When Na2LiMoF6 [Fm-3m] is calculated with HISS, the calculated bandgap energy is 4.49 eV.
We ran DFT (PBEsol) on Sc$_2$CdSeTe$_3$ [#1] and found that its atomic volume is 33.4 A^3/atom.